1. monoclinic Ba2AgB2S6 (space group C2/m, monoclinic): WC atomic volume 22.4 Å³/atom
2. CuZnCr4S8 (space group I-4m2), neutral Cu-on-Cr antisite, 28-atom cell: HSE06 (remark: doubtful) largest local magnetic moment (spin contribution) 3.012 μ_B
3. La4PtNiPd2 (space group Pmm2): SOGGA D(E) averaged from about 0.4 eV below to about 0.4 eV above EF 0.752 states/eV per atom, ΔE_mix vs. Pmm2 La4PtPd3 and Pmm2 La4PtNi3 6.629 meV atom⁻¹
4. tetragonal Fe6CoPd3Ni2 (space group P4mm, tetragonal), Cu on the Pd site (site 3 of 3), 16.7% Cu doping: vdW-DF2 D(E) averaged from about 0.4 eV below to about 0.4 eV above EF 0.952 states/eV per atom, spin polarisation near the Fermi level -56.31 %, M_tot per cell 39.45 μ_B, largest local magnetic moment (spin contribution) 2.743 μ_B
5. monoclinic As2Te3, Mo on the As site (6-fold site), 12.5% Mo doping: LC-ωPBE calculated largest Eg near the Fermi energy 4.580 eV, calculated HOMO-LUMO energy gap ΔEHL 4.580 eV, M_tot per cell 3 μ_B, largest local magnetic moment (spin contribution) 2.490 μ_B [experiment: undoped As2Te3 (C2/m): band gap = 1.0 eV (298 K)]
6. tetragonal Pd12In3Sb (space group P4/mmm, tetragonal): PBEsol D(E) averaged from about 0.4 eV below to about 0.4 eV above EF 0.641 states/eV per atom
7. rhombohedral KLa2TaO6 (space group R3, rhombohedral), Ti on the Ta site, 1 of 4 replaced: TASK M_tot per cell 1 μ_B, largest local magnetic moment (spin contribution) 0.282 μ_B
8. Hf5Ge3N (space group P63/mcm), neutral Ge vacancy, 36-atom cell, from the pure elements: PBEsol ΔEf 3.66 eV
9. cubic Pd2Si (space group Fm-3m, cubic), (110) facet, t_film = 12.0 Å: r2SCAN D(E) averaged from about 0.2 eV below to about 0.2 eV above EF 0.321 states/eV per atom
10. CaNi2Ga (space group C2/m), Na substituting for Ca (20-fold site), 1 in 9: BEEF-vdW D(E) averaged from about 0.4 eV below to about 0.4 eV above EF 0.515 states/eV per atom
11. Ag2NiCr2Se6 (space group C2/m), neutral Ag-on-Cr antisite, 33-atom cell: r²SCAN+rVV10 D(E) averaged from about 0.4 eV below to about 0.4 eV above EF 0.333 states/eV per atom, spin polarisation near the Fermi level 0.95 %, M_tot per cell 2.65 μ_B, largest local magnetic moment (spin contribution) 2.984 μ_B
12. Zr6BSb2 (space group P-62m): PET-OMat-S (machine-learned potential) single-crystal elastic constant C44 77.10 GPa, highest Γ-point phonon frequency of the simulation cell 479.8 cm^-1, ν_VRH 0.265, polycrystalline longitudinal sound velocity 5.294 km s⁻¹, speed of sound (shear waves, polycrystal) 2.992 km s⁻¹, Debye temperature from elastic wave velocities 360.8 K
13. tetragonal Hf2NbPd9 (space group P4/mmm, tetragonal), Ti on the Hf site, 1 of 4 replaced: r²SCAN+rVV10 D(E) averaged from about 0.4 eV below to about 0.4 eV above EF 0.544 states/eV per atom, spin polarisation near the Fermi level 47.77 %, M_tot per cell 2.547 μ_B, largest local magnetic moment (spin contribution) 0.820 μ_B
14. Li2PdBr6 (space group P-31m), neutral Br vacancy, 27-atom cell: HSE06+D3(BJ) calculated largest Eg near the Fermi energy 1.533 eV, calculated HOMO-LUMO energy gap ΔEHL 1.533 eV, M_tot per cell 1 μ_B, largest local magnetic moment (spin contribution) 0.448 μ_B
15. orthorhombic W6PCl17 (space group Imm2, orthorhombic), neutral Cl self-interstitial, relative to the pure elements, supercell of 24 atoms: r²SCAN+D3(BJ) ΔEf 1.19 eV
16. tetragonal ScZr4Cu (space group P4/mmm, tetragonal), (110) facet, t_film = 6.7 Å: r2SCAN surface energy 1.58 J/m^2